Simulation summary

DFT-r2SCAN predicts that Ca2Ge3 (calcium germanide) (space group #63) has a wavelength at the reflectance minimum of 480 nm and a reflectance at the dip of 37 %.
DFT-r2SCAN gives TiNb2AlB8 (titanium niobium aluminum boride) (space group #191) a wavelength at the reflectance minimum of 490 nm and a reflectance at the dip of 49 %.
DFT-r2SCAN predicts that intermetallic Sr3Ag4In4 (space group #71) has a wavelength at the reflectance minimum of 470 nm and a reflectance at the dip of 56 %.
DFT-r2SCAN gives Mg3Sc4S8 (magnesium scandium sulfide) (space group #12) a wavelength at the reflectance minimum of 660 nm and a reflectance at the dip of 8 %.
DFT-r2SCAN gives ordered CaRhGe0.5Si0.5 (space group #99) a wavelength at the reflectance minimum of 430 nm and a reflectance at the dip of 36 %.
DFT-r2SCAN predicts that ordered Zr0.5Ti0.5Ga (space group #123) has a wavelength at the reflectance minimum of 520 nm and a reflectance at the dip of 46 %.
r2SCAN+U gives AgCu3Mn4O12 (silver copper manganese oxide) (space group #204) a wavelength at the reflectance minimum of 700 nm and a reflectance at the dip of 27 %.
DFT-r2SCAN gives intermetallic LaMg2PtAu (space group #107) a wavelength at the reflectance minimum of 690 nm and a reflectance at the dip of 60 %.
DFT-r2SCAN gives intermetallic Sc4NiRh2Au (space group #166) a wavelength at the reflectance minimum of 480 nm and a reflectance at the dip of 27 %.
DFT-r2SCAN predicts that intermetallic ScRuIrIn (space group #47) has a wavelength at the reflectance minimum of 440 nm and a reflectance at the dip of 43 %.
DFT-r2SCAN gives Sr3PdP4 (strontium palladium phosphide) (space group #71) a wavelength at the reflectance minimum of 450 nm and a reflectance at the dip of 27 %.
DFT-r2SCAN gives intermetallic MgZr2Ga2 (space group #127) a wavelength at the reflectance minimum of 460 nm and a reflectance at the dip of 46 %.
DFT-r2SCAN predicts that intermetallic MgHfZn2 (space group #123) has a wavelength at the reflectance minimum of 520 nm and a reflectance at the dip of 48 %.
DFT-r2SCAN gives Nb6SbTe (space group Pm-3) a wavelength at the reflectance minimum of 440 nm and a reflectance at the dip of 56 %.
DFT-r2SCAN gives intermetallic Ce2Ru2Pb (space group #65) a wavelength at the reflectance minimum of 500 nm and a reflectance at the dip of 54 %.
DFT-r2SCAN gives intermetallic La7Rh5 (space group #12) a wavelength at the reflectance minimum of 430 nm and a reflectance at the dip of 50 %.
DFT-r2SCAN predicts that PrAlSi2 (praseodymium aluminum silicide) (space group #164) has a wavelength at the reflectance minimum of 410 nm and a reflectance at the dip of 46 %.
r2SCAN+rVV10 predicts that PtInTe4 (platinum indium telluride) (space group #12) has a wavelength at the reflectance minimum of 470 nm and a reflectance at the dip of 54 %.
DFT-r2SCAN gives Heusler AlHfPd2 a wavelength at the reflectance minimum of 560 nm and a reflectance at the dip of 32 %.
DFT-r2SCAN gives intermetallic LaNi2ZnAl4 (space group #71) a wavelength at the reflectance minimum of 600 nm and a reflectance at the dip of 49 %.
DFT-r2SCAN gives YMg2Pd5 (space group I4/mmm) a wavelength at the reflectance minimum of 580 nm and a reflectance at the dip of 48 %.
r2SCAN+rVV10 gives Hg4Br (mercury bromide) (space group #12) a wavelength at the reflectance minimum of 580 nm and a reflectance at the dip of 42 %.
DFT-r2SCAN gives intermetallic TiPt2Zn2 (space group #65) a wavelength at the reflectance minimum of 410 nm and a reflectance at the dip of 44 %.
DFT-r2SCAN gives Zr6CN5 (space group C2/m) a wavelength at the reflectance minimum of 410 nm and a reflectance at the dip of 8 %.